Simulation summary

We ran LAK on r²SCAN geometries on an H atom (of a hydroxyl; nearest O at 0.994 and 1.69 Å; its O has Ga at 1.88 Å (which has 5 O), Zn at 2.02 Å (4 O)) at interstitial H (charge +1; as a hydroxyl; nearest metals Zn at 2.2 Å, Ga at 2.3 Å, Zn at 2.4 Å, Zn at 2.6 Å and Ga at 2.6 Å) in amorphous ternary oxide containing gallium and zinc in a mole ratio of 1 to 1 (remark: such values missed their lab check, which had only other elements; a learned potential made the glass) and found that its C_Q(²H) is 0.201 MHz and its asymmetry ηQ of the quadrupole coupling tensor is 0.10.

We ran LAK on r²SCAN geometries on an H atom (neighbours In at 1.81 Å (which has 5 O), In at 1.82 Å (5 O); nearest O at 2.50 and 2.59 Å) at interstitial H (charge -1; as H on metal; nearest metals In at 1.8 Å, In at 1.8 Å, In at 3.2 Å, In at 3.5 Å and In at 3.6 Å) in amorphous ternary oxide containing indium and zinc in a mole ratio of 2 to 1 (remark: such values missed their lab check, which had only other elements; a learned potential made the glass; usually not the lowest form at this charge; includes a lasting rearrangement of the glass) and found that its C_Q(²H) is 0.083 MHz and its asymmetry ηQ of the quadrupole coupling tensor is 0.17.

We ran LAK on r²SCAN geometries on an H atom (of a hydroxyl; nearest O at 1.007 and 1.60 Å; its O has Ga at 1.92 Å (which has 4 O), In at 2.14 Å (5 O)) at interstitial H (charge -1; as a hydroxyl; nearest metals Ga at 2.3 Å, Ga at 2.5 Å, In at 2.5 Å, In at 3.2 Å and In at 3.2 Å) in amorphous ternary oxide containing indium and gallium in a mole ratio of 1 to 1 (remark: such values missed their lab check, which had only other elements; a learned potential made the glass; metals trap two of the electrons, and in HSE06 such forms are almost never as stable as charge +1; includes a lasting rearrangement of the glass) and found that its C_Q(²H) is 0.168 MHz and its asymmetry ηQ of the quadrupole coupling tensor is 0.19.

We ran LAK on r²SCAN geometries on an H atom (of a hydroxyl; nearest O at 0.993 and 1.56 Å; its O has Zn at 1.91 Å (which has 4 O), Zn at 2.01 Å (4 O), Zn at 2.09 Å (5 O)) at interstitial H (charge +1; as a hydroxyl; nearest metals Ga at 2.3 Å, Zn at 2.4 Å, Zn at 2.4 Å, Ga at 2.7 Å and Zn at 2.7 Å) in amorphous In-Ga-Zn oxide (In:Ga:Zn = 1:3:2) (remark: such values missed their lab check, which had only other elements; a learned potential made the glass) and found that its C_Q(²H) is 0.193 MHz and its asymmetry ηQ of the quadrupole coupling tensor is 0.08.

We ran LAK on r²SCAN geometries on an H atom (neighbours Ga at 1.55 Å (which has 3 O); nearest O at 2.56 and 2.57 Å) at interstitial H (charge -1; as H on metal; nearest metals Ga at 1.5 Å, Ga at 2.5 Å, Ga at 2.8 Å, Ga at 2.9 Å and Ga at 2.9 Å) in amorphous ternary oxide containing gallium and zinc in a mole ratio of 5 to 1 (remark: such values missed their lab check, which had only other elements; a learned potential made the glass; usually not the lowest form at this charge; includes a lasting rearrangement of the glass) and found that its C_Q(²H) is 0.087 MHz and its asymmetry ηQ of the quadrupole coupling tensor is 0.06.

When an H atom (of a hydroxyl; nearest O at 1.003 and 1.62 Å; its O has Zn at 1.98 Å (which has 4 O), Zn at 2.07 Å (4 O), Zn at 2.08 Å (4 O)) at interstitial H (charge -1; as a hydroxyl; nearest metals Zn at 2.2 Å, Zn at 2.4 Å, Zn at 2.5 Å, Zn at 2.5 Å and Zn at 2.6 Å) in amorphous In-Zn oxide (In:Zn = 1:2) is calculated with r²SCAN (remark: such values missed their lab check, which had only other elements; a learned potential made the glass; it may ionize in a larger cell; metals trap two of the electrons, and in HSE06 such forms are almost never as stable as charge +1; includes a lasting rearrangement of the glass), the C_Q(²H) is 0.179 MHz and the asymmetry ηQ of the quadrupole coupling tensor is 0.08.

When an H atom (of a hydroxyl; nearest O at 0.972 and 2.21 Å; its O has Ga at 2.01 Å (which has 5 O), In at 2.18 Å (6 O), In at 2.38 Å (6 O)) at interstitial H (charge +1; as a hydroxyl; nearest metals Ga at 2.5 Å, In at 2.6 Å, In at 2.8 Å, In at 2.8 Å and In at 3.1 Å) in a-InGaZnO (In:Ga:Zn = 2:3:1) is calculated with HSE06 on r²SCAN geometries (remark: such values missed their lab check, which had only other elements; a learned potential made the glass), the C_Q(²H) is 0.277 MHz and the asymmetry ηQ of the quadrupole coupling tensor is 0.09.

When an H atom (neighbours Ga at 1.56 Å (which has 4 O); nearest O at 2.62 and 2.63 Å; H at 2.29 Å) at an O vacancy holding two H (charge 0; as two H on metals; the missing O was bonded to 3 Ga; nearest metals Ga at 1.9 Å, Ga at 2.3 Å, Ga at 2.4 Å, Ga at 2.9 Å and Ga at 3.0 Å) in amorphous ternary oxide containing indium and gallium in a mole ratio of 1 to 2 is calculated with LAK on r²SCAN geometries (remark: such values missed their lab check, which had only other elements; a learned potential made the glass), the C_Q(²H) is 0.081 MHz and the asymmetry ηQ of the quadrupole coupling tensor is 0.09.

When an H atom (neighbours In at 1.86 Å (which has 4 O), In at 2.17 Å (5 O); nearest O at 2.39 and 2.51 Å) at interstitial H (charge -1; as H on metal; nearest metals In at 1.9 Å, In at 2.2 Å, In at 2.7 Å, In at 2.8 Å and Ga at 2.9 Å) in amorphous In-Ga-Zn oxide (In:Ga:Zn = 3:2:1) is calculated with r²SCAN (remark: such values missed their lab check, which had only other elements; a learned potential made the glass; usually not the lowest form at this charge), the C_Q(²H) is 0.041 MHz and the asymmetry ηQ of the quadrupole coupling tensor is 0.39.

We ran LAK on r²SCAN geometries on an H atom (neighbours Zn at 1.57 Å (which has 3 O), In at 2.02 Å (4 O); nearest O at 2.36 and 2.54 Å) at an O vacancy with one H 3.6 Å away (charge -1; as H on metal; the missing O was bonded to 2 In and 2 Zn; the metals nearest to the vacant site are In at 1.8 Å, In at 2.1 Å, Zn at 2.3 Å, Zn at 2.4 Å and In at 3.5 Å) in a-InGaZnO (In:Ga:Zn = 1:1:4) (remark: such values missed their lab check, which had only other elements; a learned potential made the glass; it may ionize in a larger cell; metals trap two of the electrons, and in HSE06 such forms are almost never as stable as charge +1) and found that its C_Q(²H) is 0.080 MHz and its asymmetry ηQ of the quadrupole coupling tensor is 0.23.

When an H atom (neighbours In at 1.84 Å (which has 6 O), In at 2.15 Å (6 O), In at 2.30 Å (5 O); nearest O at 2.34 and 2.45 Å) at interstitial H (charge -1; as H on metal; nearest metals In at 1.8 Å, In at 2.1 Å, In at 2.3 Å, In at 2.8 Å and In at 3.5 Å) in amorphous ternary oxide containing indium and gallium in a mole ratio of 3 to 1 is calculated with HSE06 on r²SCAN geometries (remark: such values missed their lab check, which had only other elements; a learned potential made the glass; usually not the lowest form at this charge), the C_Q(²H) is 0.037 MHz and the asymmetry ηQ of the quadrupole coupling tensor is 0.28.

When an H atom (of a hydroxyl; nearest O at 0.983 and 1.66 Å; its O has Ga at 1.88 Å (which has 4 O), Zn at 2.00 Å (3 O)) at two interstitial H from a split H2 (charge 0; as one H on metal and a hydroxyl; the metals nearest to either H are Zn at 1.7 Å, Zn at 1.7 Å, Zn at 2.3 Å, Ga at 2.4 Å and Ga at 2.6 Å) in low-density a-InGaZnO4 model with ρ = 5.53 g·cm⁻³ is calculated with LAK on r²SCAN geometries (remark: such values missed their lab check, which had only other elements; a learned potential made the glass), the C_Q(²H) is 0.231 MHz and the asymmetry ηQ of the quadrupole coupling tensor is 0.02.

We ran r²SCAN on an H atom (neighbours Ga at 1.54 Å (which has 3 O); nearest O at 2.34 and 2.72 Å) at an O vacancy with one H 3.0 Å away (charge -1; as H on metal; the missing O was bonded to 3 Ga; the metals nearest to the vacant site are Ga at 1.5 Å, Ga at 1.8 Å, Ga at 2.3 Å, Ga at 3.2 Å and Ga at 3.5 Å) in amorphous Ga2O3 (remark: such values missed their lab check, which had only other elements; a learned potential made the glass; metals trap two of the electrons) and found that its C_Q(²H) is 0.078 MHz and its asymmetry ηQ of the quadrupole coupling tensor is 0.05.

When an H atom (neighbours Ga at 1.65 Å (which has 5 O), Ga at 1.72 Å (4 O); nearest O at 2.43 and 2.43 Å) at interstitial H (charge -1; as H on metal; nearest metals Ga at 1.6 Å, Ga at 1.7 Å, Ga at 2.7 Å, Ga at 3.1 Å and Ga at 3.1 Å) in amorphous In-Ga oxide (In:Ga = 1:5) is calculated with r²SCAN (remark: such values missed their lab check, which had only other elements; a learned potential made the glass; usually not the lowest form at this charge), the C_Q(²H) is 0.080 MHz and the asymmetry ηQ of the quadrupole coupling tensor is 0.33.

When an H atom (neighbours In at 1.89 Å (which has 4 O), In at 1.98 Å (6 O); nearest O at 2.41 and 2.48 Å) at interstitial H (charge -1; as H on metal; nearest metals In at 1.9 Å, In at 2.0 Å, In at 2.9 Å, Zn at 3.1 Å and Zn at 3.4 Å) in amorphous In-Zn oxide (In:Zn = 5:1) is calculated with LAK on r²SCAN geometries (remark: such values missed their lab check, which had only other elements; a learned potential made the glass; usually not the lowest form at this charge), the C_Q(²H) is 0.034 MHz and the asymmetry ηQ of the quadrupole coupling tensor is 0.81.

We ran r²SCAN on an H atom (of a hydroxyl; nearest O at 0.974 and 2.19 Å; its O has Zn at 2.01 Å (which has 4 O), Zn at 2.10 Å (5 O), Zn at 2.11 Å (4 O)) at interstitial H (charge -1; as a hydroxyl; nearest metals Zn at 2.4 Å, Zn at 2.4 Å, Zn at 2.6 Å, Zn at 2.8 Å and In at 2.9 Å) in amorphous ternary oxide containing indium and zinc in a mole ratio of 1 to 5 (remark: such values missed their lab check, which had only other elements; a learned potential made the glass; it may ionize in a larger cell; metals trap two of the electrons, and in HSE06 such forms are almost never as stable as charge +1) and found that its C_Q(²H) is 0.274 MHz and its asymmetry ηQ of the quadrupole coupling tensor is 0.03.